Calculated properties

Sr3Ni2Ga9 (No. 71); r2SCAN+rVV10, with faces that a learned potential relaxed and DFT didn't; energy of formation of a 5 nm nanocrystal based on surface slabs optimised with an ML potential instead of DFT -0.288 eV/atom
InSn2S4 (No. 65); r2SCAN+rVV10, with faces that a learned potential relaxed and DFT didn't; energy of formation of a 5 nm nanocrystal based on surface slabs optimised with an ML potential instead of DFT -0.499 eV/atom
CaCd2ZnTe4 (No. 82); r2SCAN+rVV10, with faces that a learned potential relaxed and DFT didn't; energy of formation of a 5 nm nanocrystal based on surface slabs optimised with an ML potential instead of DFT -0.639 eV/atom
bcc Ta; r2SCAN, with faces that a learned potential relaxed and DFT didn't; energy of formation of a 5 nm nanocrystal based on surface slabs optimised with an ML potential instead of DFT 0.405 eV/atom
Y4TiN4 (I4/m), face: (0 0 1); r2SCAN, with faces that a learned potential relaxed and DFT didn't; energy of formation of a 5 nm nanocrystal based on surface slabs optimised with an ML potential instead of DFT -1.445 eV/atom
LaPO4 (No. 14); r2SCAN, with faces that a learned potential relaxed and DFT didn't; energy of formation of a 5 nm nanocrystal based on surface slabs optimised with an ML potential instead of DFT -3.200 eV/atom
Ag2CdGeS4 (Pmn21); r2SCAN+rVV10, with faces that a learned potential relaxed and DFT didn't; energy of formation of a 5 nm nanocrystal based on surface slabs optimised with an ML potential instead of DFT -0.341 eV/atom
NaPO2NH (R-3), face: (0 0 1); r2SCAN, with faces that a learned potential relaxed and DFT didn't; energy of formation of a 5 nm nanocrystal based on surface slabs optimised with an ML potential instead of DFT -1.593 eV/atom
HfNiGa (No. 189); r2SCAN, with faces that a learned potential relaxed and DFT didn't; energy of formation of a 5 nm nanocrystal based on surface slabs optimised with an ML potential instead of DFT -0.407 eV/atom
Magnéli phase V6O11; r2SCAN+rVV10, with faces that a learned potential relaxed and DFT didn't; energy of formation of a 5 nm nanocrystal based on surface slabs optimised with an ML potential instead of DFT -2.620 eV/atom
SrNiIn4 (No. 63); r2SCAN+rVV10, with faces that a learned potential relaxed and DFT didn't; energy of formation of a 5 nm nanocrystal based on surface slabs optimised with an ML potential instead of DFT -0.231 eV/atom
Sc7Sb2Te2 (Imm2); r2SCAN, with faces that a learned potential relaxed and DFT didn't; energy of formation of a 5 nm nanocrystal based on surface slabs optimised with an ML potential instead of DFT -0.721 eV/atom
Ta4AlGe (No. 97), face: (1 1 0); r2SCAN, with faces that a learned potential relaxed and DFT didn't; energy of formation of a 5 nm nanocrystal based on surface slabs optimised with an ML potential instead of DFT 0.042 eV/atom
Ti6CSe2 (No. 12); r2SCAN, with faces that a learned potential relaxed and DFT didn't; energy of formation of a 5 nm nanocrystal based on surface slabs optimised with an ML potential instead of DFT -0.648 eV/atom
stannite-type Cu2CdSiTe4; r2SCAN+rVV10, with faces that a learned potential relaxed and DFT didn't; energy of formation of a 5 nm nanocrystal based on surface slabs optimised with an ML potential instead of DFT -0.092 eV/atom
Ba3Ti3O8 (No. 12); r2SCAN, with faces that a learned potential relaxed and DFT didn't; energy of formation of a 5 nm nanocrystal based on surface slabs optimised with an ML potential instead of DFT -3.117 eV/atom
In6Se7 (P21/m); r2SCAN+rVV10, with faces that a learned potential relaxed and DFT didn't; energy of formation of a 5 nm nanocrystal based on surface slabs optimised with an ML potential instead of DFT -0.558 eV/atom
Rh6Pd5 (No. 2), face: (1 0 -1); r2SCAN, with faces that a learned potential relaxed and DFT didn't; energy of formation of a 5 nm nanocrystal based on surface slabs optimised with an ML potential instead of DFT 0.366 eV/atom
Fe6Ga (No. 12); r2SCAN, with faces that a learned potential relaxed and DFT didn't; energy of formation of a 5 nm nanocrystal based on surface slabs optimised with an ML potential instead of DFT 0.160 eV/atom
MgB2O4 (No. 15); r2SCAN, with faces that a learned potential relaxed and DFT didn't; energy of formation of a 5 nm nanocrystal based on surface slabs optimised with an ML potential instead of DFT -2.662 eV/atom
BiMnVO5 (No. 2); r2SCAN, with faces that a learned potential relaxed and DFT didn't; energy of formation of a 5 nm nanocrystal based on surface slabs optimised with an ML potential instead of DFT -2.029 eV/atom
Ba3Ir2Zn7 (No. 139), face: (0 0 1); r2SCAN, with faces that a learned potential relaxed and DFT didn't; energy of formation of a 5 nm nanocrystal based on surface slabs optimised with an ML potential instead of DFT -0.151 eV/atom
τ-Hf2Co21B6; r2SCAN, with faces that a learned potential relaxed and DFT didn't; energy of formation of a 5 nm nanocrystal based on surface slabs optimised with an ML potential instead of DFT 0.012 eV/atom
Ag2HgGeSeS3 (Pmn21); r2SCAN+rVV10, with faces that a learned potential relaxed and DFT didn't; energy of formation of a 5 nm nanocrystal based on surface slabs optimised with an ML potential instead of DFT -0.190 eV/atom
Cu2CdSiTe2Se2 (No. 42); r2SCAN+rVV10, with faces that a learned potential relaxed and DFT didn't; energy of formation of a 5 nm nanocrystal based on surface slabs optimised with an ML potential instead of DFT -0.210 eV/atom
Mg3Cd2In6 (No. 2); r2SCAN+rVV10, with faces that a learned potential relaxed and DFT didn't; energy of formation of a 5 nm nanocrystal based on surface slabs optimised with an ML potential instead of DFT 0.067 eV/atom
HfPtAl (P-62c); r2SCAN, with faces that a learned potential relaxed and DFT didn't; energy of formation of a 5 nm nanocrystal based on surface slabs optimised with an ML potential instead of DFT -0.812 eV/atom
Nb3As (No. 86); r2SCAN, with faces that a learned potential relaxed and DFT didn't; energy of formation of a 5 nm nanocrystal based on surface slabs optimised with an ML potential instead of DFT -0.190 eV/atom
Sc6AsS3 (No. 11); r2SCAN, with faces that a learned potential relaxed and DFT didn't; energy of formation of a 5 nm nanocrystal based on surface slabs optimised with an ML potential instead of DFT -1.382 eV/atom
Ba3Cu11 (No. 71), face: (1 0 0); r2SCAN+rVV10, with faces that a learned potential relaxed and DFT didn't; energy of formation of a 5 nm nanocrystal based on surface slabs optimised with an ML potential instead of DFT 0.169 eV/atom
ZnIn2GeN4 (No. 121); r2SCAN, with faces that a learned potential relaxed and DFT didn't; energy of formation of a 5 nm nanocrystal based on surface slabs optimised with an ML potential instead of DFT 0.039 eV/atom
Sc2Te (Pnma); r2SCAN+rVV10, with faces that a learned potential relaxed and DFT didn't; energy of formation of a 5 nm nanocrystal based on surface slabs optimised with an ML potential instead of DFT -0.741 eV/atom